Simulation summary

| Compound | Space group | System | Method | Remark | Result |
|---|---|---|---|---|---|
| BeAl₂SnN₄ | Pmn2₁ | - | r2SCAN meta-GGA | - | energy of formation -1.04 eV per atom |
| TaPt₃ | Pmmn | - | r2SCAN meta-GGA | - | energy of formation -0.77 eV per atom |
| GaAl₃Sb₂As₂ | C2 | - | HSE06 with spin-orbit coupling | - | theoretical band gap 1.62 eV |
| Cs₂HfSb₂ | Ibam | - | r2SCAN+rVV10 | - | volume 45.9 Å³ per atom |
| CuV₃O₉ | C2/c | - | r2SCAN meta-GGA | - | volume 14.6 Å³ per atom |
| Al₃SbTe₆(11-20) surface | P-31c | - | r2SCAN meta-GGA | - | surface energy 0.17 J/m² |
| Ca4SnSe2S3 | Cmcm | interstitial H | r2SCAN+rVV10, against HSE06's band edges | - | formation energy of interstitial H⁺ at the valence-band top 1.38 eV |
| geikielite (magnesium metatitanate) | - | oxygen-site vacancy (V_O) | the study of a defect (r2SCAN, against HSE06's band edges) | - | mid-gap formation energy of an O vacancy at the oxygen-poor limit -0.65 eV |
| Ti₂AuN(010) surface | Cmcm | - | r2SCAN meta-GGA | - | work function 4.85 eV |
| Ga4As2O9 | Pmc21 | N on O's site | r2SCAN, against HSE06's band edges | - | defect's donor level, below the conduction-band bottom 2.70 eV; defect's acceptor level, above the valence-band top 1.76 eV; depth of N's deepest level 1.76 eV |
| In3Se4S | Cm | (001) surface | RPBE | - | adsorption energy of COOH by RPBE -0.33 eV |
| MnFeNi₄Rh₂ | I4/mmm | - | r2SCAN meta-GGA | - | shear modulus 91 GPa; Young's modulus 238 GPa |
| Ti₃Sn₂C₂(0001) surface | R-3m | - | r2SCAN meta-GGA | - | surface energy 0.46 J/m² |
| FeGe16Si6O44(PO4) | P1 | (1-10) surface | r2SCAN meta-GGA | may be polar | surface energy 1.29 J/m² |
| Li₃B₃C₂₀ | Pm-3n | - | r2SCAN meta-GGA | - | density 2.99 g/cm³; cohesive energy 6.56 eV/atom |
| Sc₄O | P6₃/mmc | - | DFT (PBEsol) | - | density 3.52 g/cm³; energy above competing phases 56 meV/atom; states at Fermi level 1.34 per eV per atom |